At the ωB97X-D3(BJ) level, gaseous MnCp(CO)2(NCMe) (name: (acetonitrile)dicarbonyl(cyclopentadienyl)manganese) shows a Mn Hirshfeld charge of 0.02 e, a Hirshfeld partial charge on the cyclopentadienyl (Cp) ligand of -0.01 e, a stockholder (Hirshfeld) charge on each carbon monoxide ligand of -0.09 e and a Hirshfeld partial charge on the CH₃CN ligand of 0.18 e. According to ωB97X-D3(BJ), gaseous MnCp(CO)2(N2) (name: dicarbonyl(cyclopentadienyl)(dinitrogen)manganese) has a Mn Hirshfeld charge of 0.03 e, a Hirshfeld partial charge on the cyclopentadienyl (Cp) ligand of 0.06 e, a stockholder (Hirshfeld) charge on each carbon monoxide ligand of -0.05 e and a Hirshfeld partial charge on the N2 ligand of 0.02 e.